First-principles data

Crystal, Case, Theory, Remark, IR intensity per cell with the field normal to the surface [km/mol]
β-Si3N4(0001) with 6.0 NH2/nm² and 6.0 NH/nm², "band of the N-H stretch of hydrogen-bonded NH2 bonded to Hf and Si (the higher in wavenumber of 2 such; one mode per cell) at the reacting site before the step N-HfCl2(NH2)* + NH3 → N-HfCl(NH2)2* + HCl (earlier: HfCl4 binds at N-H and loses Cl as HCl, then NH3 replaces the grafted group's Cl with NH2, releasing HCl), lateral cell size 1.5 nm²", PBEsol, not checked against measurements, 40
amorphous SiO2 slab bearing 4.1 OH per square nanometer of surface, "band of the bend of CH bonded to two C and Hf (the 5th highest in wavenumber of 6 such; 2 modes per cell) at the reacting site after the step O-H* + (O)2Hf(C5H5)(NMe2)* → (O)3Hf(C5H5)* + HNMe2 (earlier: HfCp(NMe2)3 binds at O-H and loses NMe2 as HNMe2, then the grafted group loses NMe2 as HNMe2 to another O-H), lateral cell size 1.5 nm²", r²SCAN+rVV10, "not checked against measurements; one small patch, and a learned potential made the glass; the product may have lower forms", 13
"Si(100)-(2×1), with one H on each dimer atom", "band of the bend of SiH bonded to three Si (2 modes per cell) at the reacting site before the step Si-H* + B2H6 → Si-B2H5* + H2, 1.2 nm² cell", r²SCAN+rVV10, not checked against measurements, 0.2
adsorbate-free GaN(10-10), "band of the antisymmetric N-C stretch of CH3 bonded to N (one mode per cell) at the reacting site after the step SiMe3(NMe2) → SiMe3* + NMe2*, lateral cell size 1.0 nm²", rev-vdW-DF2, not checked against measurements; the product may have lower forms, 0.0
Ru(0001) (clean), "band of the skeletal bend at CH bonded to two C and Ru (mixed with the bend of CH bonded to two C and Ru; skeletal bend at Ru bonded to two C and 9 Ru; the 2nd highest in wavenumber of 3 such; one mode per cell) at the reacting site after the step RuCp2 → Ru(C5H5)* + C5H5*, lateral cell size 1.0 nm²", PBEsol, not checked against measurements; the product may have lower forms, 0.0
amorphous InGaZnO4 slab bearing 6.9 OH per square nanometer of surface, "band of the bend of OH bonded to two Zn (mixed with the bend of OH bonded to Ga; the higher in wavenumber of 2 such; one mode per cell) at the reacting site after the step O-H* + O-ZnEt* → (O)2Zn* + C2H6 (earlier: ZnEt2 binds at O-H and loses Et as C2H6), lateral cell size 1.2 nm²", PBEsol, "not checked against measurements; one small patch, and a learned potential made the glass; the product may have lower forms", 1.4
OH-terminated α-Al2O3(0001) with 15.3 bridging OH nm⁻², "band of the O-H stretch of hydrogen-bonded OH bonded to three Al (one mode per cell) at the reacting site after the step O-SiMe3* + AlMe3 → O-AlMe2* + SiMe4 (earlier: SiMe3(NMe2) binds at O-H and loses NMe2 as HNMe2), lateral cell size 1.4 nm²", rev-vdW-DF2, not checked against measurements; the product may have lower forms, 8.2
bare buckled-dimer Ge(100)-p(2×2) surface, "band of the symmetric C-H stretch of CH3 bonded to C (4 modes per cell) at the reacting site after the step Hf(NEtMe)4 → Hf(NEtMe)3* + NEtMe*, lateral cell size 1.3 nm²", r²SCAN+rVV10, not checked against measurements; the product may have lower forms, 7.6
hydroxylated monoclinic HfO2(-111) slab carrying 2.3 bridging and 2.3 terminal OH groups per square nanometer, "band of the Hf-O stretch of OH bonded to two Hf (mixed with the bend of OH bonded to two Hf; 2 modes per cell) at the reacting site after the step O-H* + TaCl5 → O-TaCl4* + HCl, lateral cell size 1.3 nm²", r²SCAN+rVV10, "not checked against measurements; the product may have lower forms; less sure, as it couples to atoms that were held", 42
Al(111) (clean), "band of the scissor of CH2 bonded to C and Ru (mixed with the C-C stretch of CH2 bonded to C and Ru; 2 modes per cell) at the reacting site after the step Ru(dmbd)(CO)3 → Ru(dmbd)(CO)2* + CO* (dmbd = 2,3-dimethylbutadiene), lateral cell size 1.1 nm²", r²SCAN+rVV10, not checked against measurements; the product may have lower forms, 0.9
Mo(110) (clean), "band of the symmetric C-H stretch of CH3 bonded to three Mo (one mode per cell) at the reacting site after the step NMe2* → NMe* + CH3* (earlier: NMe2 is adsorbed alone), lateral cell size 1.1 nm²", rev-vdW-DF2, not checked against measurements; the product may have lower forms, 0.5